Calculated properties

r2SCAN ΔSCF on r2SCAN+rVV10 geometries gives a surface Cu atom (bonded to 9 Cu, and to Br and Zr of the adsorbate; 0.1 Å above the adsorbate-free surface's top heavy atom; one of 2 alike) beside intact adsorbed ZrBr4 on bare (111)-oriented copper surface (adsorbed at an areal density of 1.14/nm²) (remark: its lab check passed, but had no case like this) a BE(Cu 2p3/2) relative to the Fermi edge with single-line experimental calibration of 932.64 eV, a XPS chemical shift of Cu 2p3/2 from the substrate component of -0.16 eV, a Cu 2p3/2 CLS in the initial-state approximation, relative to the substrate peak of -0.21 eV and a core-hole screening contribution to the Cu 2p3/2 BE shift relative to the substrate signal of 0.05 eV.